With transition-state theory on r2SCAN+rVV10, we obtain for the reaction O-H* + HfCl4 → O-HfCl3* + HCl on (0001) surface of wurtzite CoO bearing 5.7 bridging OH groups per square nanometre, representing cobalt native oxide (1.40 nm² cell, gas at 10 Pa) (remark: this method missed its lab check on sticking probabilities; other bonds change too; the products lie above the transition state; the saddle covers only an earlier part of the step; the saddle covers only part of the step; with estimated vibrations) a log10 of the reactive sticking coefficient at 250 °C of 0.0.
With one-shot HSE06 on r2SCAN+rVV10 orbitals and geometries, we obtain for an unsupported 2-cation-layer HfO2 (100) slab cleaved from the monoclinic P21/c phase (bare) (remark: not checked against measurements; the k-mesh can miss a band edge) an E_ea relative to the bulk conduction-band edge (mean of both sides) of 2.68 eV.
Calculations on an isolated system of one neutral beryllium atom and one neutral silver atom (lowest electronic state found, relative to the separate atoms) with scalar-relativistic PBE0 (remark: not checked against measurements) yield a pair potential V(r) at r = 1.5 Å of 2.642 eV, a pair potential V(r) at r = 1.6 Å of 1.204 eV, a pair potential V(r) at r = 1.8 Å of -0.392 eV and a pair potential V(r) at r = 2 Å of -1.027 eV.
With r2SCAN+rVV10, we obtain for the reaction Hf(NMe2)4 → C8H23HfN4* + H* (by C-H scission; Hf(NMe2)4 = tetrakis(dimethylamido)hafnium) at a full inhibitor layer of benzenethiol (bound by PhSH → C6H5* + S* + ½ H2; 1.9 per nm²) on bare Ru(0001) (1.57 nm² cell) (remark: the inhibitors move aside, over an unknown barrier) a reacting C-H distance at the transition state of 1.53 Å, a reacting H-Ru distance at the transition state of 2.17 Å and a reacting C-Ru distance at the transition state of 3.47 Å.
Calculations on BuPO3H2 adsorbed on hydroxylated monoclinic ZrO2(-111), with 4.5 bridging OH per nm² (coverage 0.75 per nm², reacted: split into C4H10PO3 (on Zr) and H (on O), 1 O-H bond opened) with RPBE-D3//r2SCAN+rVV10 (remark: not checked against measurements; other products may be lower) yield a reactive adsorption energy E_ads vs. gas-phase adsorbate (more negative = stronger binding) of -2.54 eV.
Calculations on a C_Ti center in tetragonal perovskite barium metatitanate with DFT (r2SCAN) (remark: the perfect host is probably unstable at 0 K; this charge state isn't settled) yield a minimum C–O interatomic distance in charge state +3 of 1.30 Å, a magnitude of the C displacement from its lattice site for defect charge +3 of 0.95 Å, a minimum C–O interatomic distance in charge state 0 of 1.29 Å and a magnitude of the C displacement from its lattice site for defect charge 0 of 0.93 Å.
With DFT (r2SCAN), we obtain for gadolinium-doped wurtzite Ga0.75Sc0.25N (16.7% of cation sites) (stress-free, one quasi-random Ga28Sc12Gd8N48 cell) (remark: the same calculation in HSE06 missed its lab check; 4f levels left out) a computed E_gap (counting any defect levels) of 2.52 eV.
With RPBE//r2SCAN+rVV10, we obtain for the etch step *MoOF2 + *F → MoOF3(g) (the Mo is an adatom, and takes F from the terrace) on F-covered Mo(110) (8.0 F atoms per nm² on the terrace) (1.12 nm² cell) (remark: not checked against measurements; a structure isn't fully relaxed) a ΔE to the adsorbed final state, prior to desorption of 0.30 eV and a reaction energy to the adsorbed product in its most stable configuration found of 0.00 eV.
With hybrid DFT (HSE06), we obtain for phosphorus-doped monoclinic Hf0.5Zr0.5O2, S.G. P21/c, cation-site fractions 12.5% P and 3.12% compensating vacancies (stress-free, one quasi-random Zr14Hf13P4O64 cell) (remark: not checked against measurements) a shortest pseudocubic lattice parameter of 5.099 Å, a b_pc (a_pc ≤ b_pc ≤ c_pc) of 5.119 Å and a largest of the three pseudocubic cell lengths of 5.330 Å.
With B2GP-PLYP-D3(BJ)//ωB97X-D3(BJ), we obtain for the gas-phase electron-impact dissociative ionization RuBr3 + e⁻ → Br⁺ + RuBr2 + 2e⁻ (remark: not checked against measurements) a thermochemical reaction threshold ΔE(0 K) of 13.77 eV.
Calculations on an O atom (of a hydroxyl; neighbours Ga at 1.88 Å (which has 4 O), In at 2.14 Å (5 O); H at 1.002 Å; 1.0 Å from the defect) at interstitial H (charge -1; as a hydroxyl; nearest metals Ga at 2.4 Å, Zn at 2.7 Å, In at 2.7 Å, In at 2.9 Å and Ga at 2.9 Å) in underdense amorphous InGaZnO4 of density 4.75 g/cm³ with HSE06 ΔSCF on r2SCAN geometries (remark: a learned potential made the glass; it may ionize in a larger cell; metals trap two of the electrons, and in HSE06 such forms are almost never as stable as charge +1; without the cell's charged background, about 0.2 eV higher per unit of positive charge) yield an O 1s core-level binding energy shift relative to the O average in the defect-free film of 0.65 eV.
With transition-state theory on ωB97M-V//PBE0-D3(BJ), we obtain for the gas-phase reaction Hf(tBu)Cl3 → HfHCl3 + Me2C=CH2 (remark: not checked against measurements) a common logarithm of the unimolecular rate coefficient in the high-pressure limit (s⁻¹), 200 °C of -1.2, a common logarithm of the unimolecular rate coefficient in the high-pressure limit (s⁻¹), 300 °C of 1.4 and a common logarithm of the unimolecular rate coefficient in the high-pressure limit (s⁻¹), 400 °C of 3.2.
Calculations on the gas-phase dissociation WOCl4(NCMe) → WOCl3(NCMe) + Cl (NCMe: acetonitrile) with B2GP-PLYP-D3(BJ)//ωB97X-D3(BJ) (remark: not checked against measurements) yield a D_0 of 2.66 eV.
Calculations on an In atom (bonded to 5 O; 3.98 Å from the defect) at an O vacancy holding one H (charge -1; as H on metal; the missing O was bonded to 1 In and 3 Zn; nearest metals In at 1.9 Å, Zn at 1.9 Å, Zn at 2.3 Å, Zn at 2.4 Å and Zn at 3.6 Å) in a-InZnO (In:Zn = 1:2) with DFT (r2SCAN) (remark: such values missed their lab check, which had only other elements; a learned potential made the glass; it may ionize in a larger cell; metals trap two of the electrons, and in HSE06 such forms are almost never as stable as charge +1) yield an indium-115 quadrupolar coupling C_Q of -181 MHz and a η_Q of 0.85.
With DFT (PBEsol), we obtain for rutile TiO2 with 1 Hf for Ti in 8 formula units ((110) film at -2% biaxial strain, space group C2/m, the ideal rutile cell's axes a ≤ b, single domain at 0 K and fixed strain) (remark: the same calculation in r2SCAN+rVV10 missed its lab check; for one orientation of the dopants; seems to include a switch that may be irreversible; undoped rutile TiO2 comes out much too soft) an effective dielectric constant perpendicular to the film plane over a ±1 MV/cm field range of 278, a field-induced polarization perpendicular to the film at 1 MV/cm of 24.54 μC/cm² and an out-of-plane W_st at 1 MV/cm of 9.86 J/cm³.
With rev-vdW-DF2//r2SCAN+rVV10, we obtain for the etch step (*O)3Si(NH2) + HCl(g) → (*O)3SiCl + NH3(g) (HCl replacing NH2) on α-cristobalite SiO2(101) with 4.9 single silanols per nm² (1.63 nm² cell) (remark: not checked against measurements; a lower adsorbed state, with the proton already passed, may exist) a binding energy of the reactant to the surface (negative if bound) of -0.47 eV.
Calculations on a C atom (bonded to 3 H and C; C-C 1.53 Å; the highest in binding energy of 3 such) of gaseous N,N'-di-tert-butylacetamidine (HtBu-amd) (isolated molecule) with r2SCAN on r2SCAN+rVV10 geometries yield an initial-state Bader charge of C (no core hole) of 0.02 e and a final-state partial charge on C from Bader analysis, including the charge of the core hole of -1.13 e.
With ωB97M-V/C-PCM//B3LYP-D4, we obtain for Ge–Sn bond cleavage in GeH2(OH)-SnH3 (a cluster model of GeSn) by OH⁻ in aqueous solution (3 further explicit waters, etchant at 1 mol/L, direct path with no adduct) (remark: this method missed its lab check) an activation free energy at 25 °C (largest rise from the reactants or any earlier minimum) of 72.7 kJ mol⁻¹ and a log10 of the Eyring rate constant per bond (s⁻¹) at 25 °C and 1 M etchant of 0.1.
Calculations on 1T-cobalt ditelluride (r2SCAN structure) with PBEsol + Boltzmann transport with a constant mean free path (remark: the same calculation in r2SCAN missed its lab check; without dispersion, so weakly bound layers or chains may lie too far apart; so anisotropic that a polycrystal's value can lie far from the mean) yield a normal Hall coefficient at 295 K (low field along a, negative for n-type conduction) of 2.43 ×10⁻¹⁰ m³/C, a R_H (ordinary, B → 0, B ∥ c, T = 295 K, negative if electron-like) of 3.86 ×10⁻¹⁰ m³/C and an ordinary ⟨R_H⟩ (295 K, B → 0, orientation average) of 2.91 ×10⁻¹⁰ m³/C.
With r2SCAN with half a core hole, we obtain for an O atom (neighbours Ga at 1.95 Å (which has 4 O), In at 2.15 Å (5 O), In at 2.18 Å (5 O), In at 2.25 Å (6 O)) in In-Ga-Zn oxide (amorphous, 3:1:1 metal atomic ratio) (defect-free, quenched sample 4, 1 eV broadening, energy scale calibrated to ZnO's measured peak) (remark: not checked against measurements; a learned potential made the glass) a σ_peak (O K-edge absorption, 1st of 3 peaks) of 1.17 Mb, an O K-edge absorption cross section at the 2nd of 3 peaks of 0.81 Mb and an O K-edge XANES peak cross-section (peak 3 of 3) of 0.76 Mb.
With scalar-relativistic Hartree-Fock, we obtain for an isolated system of one neutral titanium atom and one neutral iodine atom (lowest electronic state found, spin-unrestricted) (remark: unlike r2SCAN's) a N_α − N_β at R = 0.25 Å of 3 and a N_α − N_β at R = 1.6 Å of 3.
With PBE0-D3(BJ)//ωB97X-D3(BJ), we obtain for the gas-phase dissociative ionization e⁻ + SiH3(OiPr) → SiH2(OiPr)⁺ + H + 2 e⁻ (remark: not checked against measurements) a thermochemical reaction threshold ΔE(0 K) of 10.57 eV.
With scalar-relativistic Hartree-Fock, we obtain for an isolated system of one neutral lithium atom and one neutral vanadium atom (lowest electronic state found, relative to the separate atoms) (remark: not checked against measurements) a pair potential V(r) at r = 0.3 Å of 698.9 eV, a pair potential V(r) at r = 0.35 Å of 479.5 eV, a pair potential V(r) at r = 0.4 Å of 340.0 eV, a pair potential V(r) at r = 0.45 Å of 248.9 eV, a pair potential V(r) at r = 0.5 Å of 187.8 eV and a pair potential V(r) at r = 0.6 Å of 114.8 eV.
Calculations on Ta(CH3)Cl adsorbed on N-terminated ε-TaN(10-11) with rev-vdW-DF2 yield a tantalum–chlorine bond length in the adsorbate of 2.34 Å.
With DFT (r2SCAN), we obtain for an In atom (bonded to 6 O at 2.13 to 2.37 Å) in In-Ga-Zn oxide (amorphous, 5:1:3 metal atomic ratio) (defect-free, quenched sample 1) (remark: such values missed their lab check, which had only other elements; a learned potential made the glass) an indium-115 quadrupolar coupling C_Q of 188 MHz and a η_Q of 0.85.
With LAK on r2SCAN geometries, we obtain for an H atom (neighbours Zn at 1.61 Å (which has 4 O), In at 2.05 Å (5 O); nearest O at 2.49 and 2.54 Å) at an O vacancy holding one H (charge -1; as H on metal; the missing O was bonded to 3 In and 1 Zn; nearest metals In at 1.9 Å, In at 2.2 Å, In at 2.2 Å, In at 2.4 Å and Zn at 2.9 Å) in amorphous In-Ga-Zn oxide (In:Ga:Zn = 4:2:3) (remark: such values missed their lab check, which had only other elements; a learned potential made the glass; it may ionize in a larger cell; metals trap two of the electrons, and in HSE06 such forms are almost never as stable as charge +1) a ²H quadrupole coupling constant C_Q of 0.066 MHz and a η_Q of 0.11.
With PBE0-D3(BJ)//ωB97X-D3(BJ), we obtain for the gas-phase ion-pair formation e⁻ + SiMeBr → SiMe⁺ + Br⁻ + e⁻ (remark: not checked against measurements) a thermochemical reaction threshold ΔE(0 K) of 7.67 eV.
With HSE06 at r2SCAN's lattice, we obtain for interstitial H in α-Al2O3 (R-3c) (charge +1, C1 symmetry) a H-O bond distance at the defect site of 0.993 Å and a d(H···O) from the defect H to the closest acceptor it faces of 1.718 Å.
Calculations on the reaction CH2CHO(g) + e⁻ → HCO(g) + CH2⁻(g) (parent molecule: vinoxy radical) with CCSD(T)//ωB97X-D3(BJ) (remark: not checked against measurements) yield a thermochemical reaction threshold ΔE(0 K) of 3.55 eV.
With r2SCAN-D4//ωB97X-D3(BJ), we obtain for the gas-phase dissociative ionization e⁻ + Nb(NtBu)(NEt2)3 → Nb(NEt2)3 + NtBu⁺ (rearranged) + 2 e⁻ (remark: not checked against measurements) a thermochemical reaction threshold ΔE(0 K) of 11.42 eV.
Calculations on the reaction H(g) + F* → HF(g) (abstraction by a radical) at a surface Si atom on F-covered Si(111) (1.15 nm² cell) with r2SCAN+rVV10 yield a change in the reaction energy on including ZPE, for separated reactants going to separated products of 0.18 eV.
With LAK on r2SCAN geometries, we obtain for an O atom (bonded to 2 In and 2 Ga; 3.51 Å from the defect) at interstitial H (charge +1; as a hydroxyl; nearest metals In at 2.7 Å, In at 2.7 Å, In at 2.8 Å, In at 3.0 Å and In at 3.1 Å) in In-Ga-Zn oxide (amorphous, 4:1:1 metal atomic ratio) (remark: such values missed their lab check; a learned potential made the glass; the structure isn't a minimum in HSE06; includes a lasting rearrangement of the glass) a C_Q(¹⁷O) of -1.80 MHz.